DFT results

According to rigid-ion Morse (force field), monoclinic LiCo2AlO4 (C2/m) has a lowest zone-center optical phonon frequency (negative if imaginary) of 131.3 1/cm.

According to LDA, InScZnO4 (R3m) (at 8 GPa) has a cell parameter a of 3.332 Å, a c-axis length of 25.58 Å, a density of 5.857 g/cm³, a nearest-neighbor distance averaged over all atoms of 1.980 Å, a min. Zn–1NN distance of 1.920 Å and a longest Zn bond length in the first coordination shell of 1.980 Å.